D019 Ni3In (+4.5% biaxial strain in the (0001) plane) was studied in PBEsol, where its total magnetic moment per atom equals 0.1 μB per atom.
Within PBEsol, YMn2C2 (I4/mmm) (on the lattice of YMn2B2) is found to have a total magnetic moment per atom of 0.3 μB per atom.